DFT results

Crystal  Space group  Case  Functional  Result
orthorhombic Ca1 Nb1 O3  Pnma, No. 62  cobalt in an interstitial position  PBEsol  E_bind (single Co interstitial) -2.29 eV; volume change on inserting one Co atom 5.0 Å^3; total magnetic moment of the cell with one extra Co atom relative to the pristine cell 0.00 μB
Ti3C  Immm  dilute Rh solute  r2SCAN  ΔH_sol(Rh) -0.22 eV; enthalpy of solution of Rh at saturation 1.78 eV; misfit volume of Rh -5.6 Å^3
monoclinic Te7 Y5  C2/m, No. 12  -  r2SCAN  mean atomic volume 32 A^3/atom
tetragonal Mg1 O6 Ru2  P4_2/mnm, No. 136  -  r2SCAN+U  crystallographic density Dx 5.59 g/cc; decomposition energy ΔEd (compound minus competing phases) -19 meV atom⁻¹